Computed values

tantalum zirconium molybdenum phosphide TaZr2MoP4 (Pmm2, no. 25), lattice fixed to that of TaNb2MoP4 / DFT (PBEsol) / e-ph coupling constant 0.551 / electron mean free path (EMFP) at 300 K 2.857 nm
hafnium niobium carbide HfNbC2 (R-3m, no. 166), biaxially strained by +3% in the (11-20) plane / r2SCAN meta-GGA / e-ph coupling constant 0.838 / electron mean free path (EMFP) at 300 K 3.427 nm